Simulation summary

Q: What does r2SCAN+rVV10 give for (Mg, W) co-doped layered hexagonal AlN with 37.5% Mg and 12.5% W on the cation sites, layers held flat (stress-free, one quasi-random Al24Mg18W6N48 cell)?
A: The effective number of nearest neighbors of N is 4.3 and the average bond length of N is 1.991 angstrom.

Q: What does r²SCAN give for an SnS-type monolayer of Sn2SSe (Sn and S above, Sn and Se below) (relaxed from a polar start) (remark: not checked against measurements)?
A: The calculated bandgap energy is 1.64 eV.

Task: estimate the r2SCAN with a full core hole result for an O atom (neighbours Ga at 1.91 Å (which has 4 O), Zn at 1.97 Å (4 O), Zn at 2.09 Å (4 O), Zn at 2.21 Å (4 O)) in amorphous Ga-Zn-O with Ga:Zn = 1:2 (defect-free, quenched sample 5, 1 eV broadening, energy scale calibrated to ZnO's measured peak) (remark: such values missed their lab check; a learned potential made the glass).
Answer: O K-edge XANES onset energy at σ = 0.25 Mb 532.33 eV, O K-edge XAS centroid (528–548 eV) 538.27 eV, oxygen K-edge absorption peak energy (1st of 3 peaks) 534.6 eV, O K-edge absorption peak energy (2nd of 3 peaks) 537.3 eV and O K-edge absorption peak energy (3rd of 3 peaks) 541.8 eV

Q: What does HSE06 give for the nitrogen-titanium pair (N_{O}–Ti_{Mg}) in MgO (charge -1, spin 1, about C2 symmetry, nucleus: Ti with 1 N at 2.08 Å and 5 O at 2.19 to 2.20 Å, part of the defect and with the most spin) (remark: transition-metal guests' couplings missed their lab check; much of the isotropic part may be the PAW potential's error; the orbital term is left out, and may be large)?
A: The smallest-magnitude principal value of the ⁴⁷Ti hyperfine tensor is 26.4 MHz, the intermediate-magnitude principal value of the ⁴⁷Ti hyperfine tensor is 43.9 MHz, the ⁴⁷Ti hyperfine matrix eigenvalue with the largest absolute value is 45.3 MHz and the core contribution to A_iso(⁴⁷Ti) is 49.4 MHz.

Task: estimate the r2SCAN ΔSCF on r2SCAN+rVV10 geometries result for a C atom (in CH3; bonded to 3 H, and to Ge of the surface) of reacted AlMe2(OiPr) (split into C4H10AlClO (with Cl from the slab, with no bond to the surface) and CH3 (on Ge)) on dimerized (100) surface of Si0.5Ge0.5 with (2×1) periodicity and one chlorine atom adsorbed on each dimer atom (coverage 0.82 per nm²) (remark: not checked against measurements; one random arrangement of the alloy; other products may be lower).
Answer: C 1s CLS (reference: C bonded to 3 H and Al in AlMe2(OiPr) gas) -0.07 eV, initial-state part of the C 1s shift (relative to C bonded to 3 H and Al in gaseous AlMe2(OiPr)) 2.23 eV and final-state effect on the C 1s BE shift relative to C bonded to 3 H and Al in gaseous AlMe2(OiPr) -2.30 eV

Task: estimate the PBEsol on HSE06 geometries result for N on O's site next to Sr on Hf's site in HfZrO4 [Pc] (polar orthorhombic phase, Hf and Zr in alternate (001) planes, charge 0, spin 1/2, on the O site with 2 Hf and 1 Zr at a mean 2.11 Å, about C1 symmetry, nucleus: O with 1 N at 1.38 Å, 2 Zr at 2.26 to 2.35 Å and 2 Hf at 2.37 to 2.64 Å, 1.38 Å from the atom with the most spin).
Answer: ¹⁷O isotropic hyperfine coupling constant -6.34 MHz, anisotropic part b of the ¹⁷O hyperfine interaction (A∥ = a_iso + 2b) -27.6 MHz, CQ(¹⁷O) -10.6 MHz and atomic spin population (Voronoi partitioning) 0.162 electrons

Q: What does r2SCAN+rVV10 give for a ferroelectric Pca2_1 ZrO2(111) film sandwiched between Ru(0001) electrodes under short-circuit conditions (6 cation planes thick, hcp Ru strained to fit the film, abrupt single-domain model, polarization counted from cubic fluorite, with 1 O added for each outermost cation at its top interface, polarized toward the top interface, planes counted from the interface that the polarization points away from) (remark: not checked against measurements)?
A: The mean Bader charge per cation in cation plane 1 is 2.58 e, the mean Bader charge per cation in cation plane 2 is 2.68 e, the mean Bader charge per cation in cation plane 3 is 2.68 e, the mean Bader charge per cation in cation plane 4 is 2.68 e, the mean Bader charge per cation in cation plane 5 is 2.68 e and the mean Bader charge per cation in cation plane 6 is 2.67 e.

Task: estimate the rev-vdW-DF2//r2SCAN+rVV10 result for Hf(NMe2)4 adsorbed on Ge(100)-(2×1), with one SH and one H on each dimer, and every SH on the same side of the row (coverage 0.78 per nm², reacted: HfC8H25N4 (with H from the surface, on S)) (remark: not checked against measurements; other products may be lower).
Answer: reactive adsorption energy relative to the gas-phase molecule (negative = exothermic) -1.39 eV